Simulation summary

Formula  Symmetry  Functional  Remark  Formation energy referenced to the Pnma phases of Mg2SiO4 and Mg2GeO4 [meV/atom]
Mg8Si3GeO16  Pm  HSE  doubtful: it includes the strain energy of another functional's geometry  2.457
Mg8SiGe3O16  Pm  BLYP+D3(BJ)  doubtful: it includes the strain energy of another functional's geometry  3.362